First-principles data

With PET-OMAD-S (machine-learned potential), we obtain for v_Y^0 in a sheet of Y2GeCl2 (45-atom supercell, referenced to the pure elements) a formation energy of 4.3 eV.
Calculations on v_Nb^0 in NbTa2N3 in Amm2 (30-atom supercell, referenced to the pure elements) with MACE-MPA-0 (machine-learned potential) yield a formation energy of 2.1 eV.
With MACE-MPA-0+D3(BJ) (machine-learned potential), we obtain for a neutral Te vacancy in Rb2Li2ZrTe4 in C2 (36-atom cell, from the pure elements) a formation energy of 3.0 eV.
Calculations on v_Pt^0 in Ga3PdPt2Mg3 in P31m (27-atom supercell, referenced to the pure elements) with rVV10 (remark: doubtful: it includes the strain energy of another functional's geometry) yield a formation energy of 2.1 eV.
With PBEsol, we obtain for a neutral H interstitial in Ba5Sr4 in I4/mmm (27-atom cell, Ba-rich) a formation energy of -0.7 eV.
With r2SCAN, we obtain for a neutral Fe vacancy (next to 2 Fe, 2 Mn and 8 Ni) in Mn2Fe4PdNi5 in P2/m (24-atom cell, from the pure elements) (remark: doubtful: it relaxed to a cell whose proportions differ from the given one's by over 8%) a formation energy of 1.4 eV.
With HSE06, we obtain for Al_Pt^0 (4-fold site) in Al4PdPt3Sr2 in P-4m2 (30-atom supercell, referenced to the pure elements) (remark: doubtful: it includes the strain energy of another functional's geometry) a formation energy of 2.2 eV.
Calculations on Ga_Pd^0 in GaPdLaN in P4/nmm (32-atom supercell, referenced to the pure elements) with HSE06 (remark: doubtful: it includes the strain energy of another functional's geometry) yield a formation energy of 0.8 eV.